First-principles data

Compound & Space group & Case & Theory & Remark & Isotropic hyperfine constant a(²⁹Si) [MHz] & ²⁹Si anisotropic HFCC A_aniso (A∥ = A_iso + 2A_aniso) [MHz] \\
\hline
alpha-quartz SiO2 & P3221 & Hf on Si's site next to interstitial Cu, charge 0, spin 1/2, about C1 symmetry, nucleus: Si with 4 O at 1.59 to 1.62 Å, 4.72 Å from the atom with the most spin & PBEsol on HSE06 geometries & this charge is never the stable one; the isotropic part lacks core polarization & -8.01 & -0.30 \\
hafnon (HfSiO4) & - & Bi(Hf), charge 0, spin 1/2, about D2d symmetry, nucleus: Si with 4 O at 1.62 to 1.63 Å, 3.03 Å from the atom with the most spin, mean of 2 alike & PBEsol on HSE06 geometries & the isotropic part lacks core polarization & 3.35 & -0.49 \\
Si & - & (Sn(Si) + Te(Si)) complex, charge +1, spin 1/2, about C3v symmetry, nucleus: Si with 4 Si at 2.35 to 2.36 Å, 4.47 Å from the atom with the most spin, mean of 3 alike & r2SCAN on HSE06 geometries & probably depends on the cell's size; the isotropic part lacks core polarization & -17.2 & 0.12 \\
Si2N2O & Cmc21 & Al on Si's site next to Al on Si's site, charge -1, spin 1/2, about C1 symmetry, nucleus: Si with 1 O at 1.63 Å and 3 N at 1.71 to 1.73 Å, 4.33 Å from the atom with the most spin & HSE06 & the isotropic part lacks core polarization & -4.24 & -0.63 \\
4H-SiC & P63mc & F on C's site next to vanadium (V, which isn't a vacancy) on Si's site, 4H polytype, charge +2, spin 1, on the hexagonal site of C and the quasi-cubic site of Si, about C1 symmetry, nucleus: Si with 4 C at 1.86 to 1.89 Å, 3.09 Å from the atom with the most spin & HSE06 & the isotropic part lacks core polarization & -13.4 & -1.08 \\
beta-Si3N4 & P63/m & C on Si's site next to Hf on Si's site, charge -1, spin 1/2, about Cs symmetry, nucleus: Si with 4 N at 1.69 to 1.73 Å, 2.68 Å from the atom with the most spin & PBEsol on HSE06 geometries & the isotropic part lacks core polarization & -95.5 & -5.82 \\
α-Al2O3 & #167 & (Ca(Al) + Si(Al)) complex, charge +2, spin 1, about C1 symmetry, nucleus: Si with 6 O at 1.80 to 1.84 Å, part of the defect, 5.28 Å from the atom with the most spin & PBEsol on HSE06 geometries & the isotropic part lacks core polarization & 0.70 & -0.08 \\
zincblende Si0.5Ge0.5 & #216 & Ni(Si), an ordered alloy, charge -2, spin 1, about C3v symmetry, nucleus: Si with 4 Ge at 2.38 to 2.41 Å, 4.02 Å from the atom with the most spin, mean of 3 alike & r2SCAN on HSE06 geometries & rough, as it's sensitive to the k-mesh; the isotropic part lacks core polarization & 4.93 & 0.16 \\